Simulation summary

(0001)-oriented α-Al2O3 with a hydroxylated surface (15.3 bridging OH sites/nm²), band of the bend of OH bonded to two Al (2 modes per cell) at the reacting site before the step O-H* + O-Hf(OH)3* → (O)2Hf(OH)2* + H2O (earlier: HfCl4 binds at O-H and loses Cl as HCl, then H2O replaces the grafted group's Cl with OH, releasing HCl (three times)), 1.4 nm² surface cell by r2SCAN+rVV10 (remark: such values missed their lab check in r2SCAN+rVV10) => harmonic wavenumber (intensity-weighted mean) 986 cm-1, harmonic wavenumber with D in place of H 743 cm-1
cubic yttrium(III) oxide (space group Ia-3), germanium incorporated on the yttrium sublattice, charge 0, spin 1/2, on the Y site with 6 O at a mean 2.28 Å, about C3 symmetry, nucleus: Y with 6 O at 2.26 to 2.31 Å, 5.17 Å from the atom with the most spin, mean of 3 alike by r2SCAN on HSE06 geometries (remark: this charge is never the stable one) => net spin on the atom (in its Voronoi cell) 0.001 electrons
amorphous Hf2Si2O5N2, reaction Si-O + HCl → Si-Cl + H-O of one molecule with one Si-O bond, at one 1.61 Å bond picked for a low transition state, with the attacked Si bonded to 3 O and 1 N, and the leaving O to 2 Si at an angle of 176° to the bond by r2SCAN+rVV10 (remark: this method missed its lab check on reaction energies; a learned potential made the glass; the search is unsure in glasses with a metal; the attacked bond doesn't fully break) => free energy of reaction (each gas at 1 bar, 25 °C) 0.84 eV, free energy of reaction (each gas at 1 bar, 400 °C) 1.45 eV, free energy of reaction (each gas at 1 bar, 900 °C) 2.24 eV
wurtzite aluminium nitride (space group P63mc), iridium incorporated on the aluminum sublattice, N↑ − N↓ equivalent to 2 μB at q = 0 and 3 μB at q = -1 by HISS (remark: such values missed their lab check) => vertical emission energy if radiative (electron capture at charge 0) 1.94 eV, vertical photoionization energy (electron release from charge -1) 4.03 eV, vertical emission energy if radiative (hole capture at charge -1) 2.58 eV, vertical photoionization energy (hole release from charge 0) 4.68 eV